Computed values

At the r²SCAN+U+rVV10 level, MnBC5O5Cl2 (Fdd2) shows an energy above hull (E_hull) of 664 meV per atom and a density of 2.02 g/cm^3.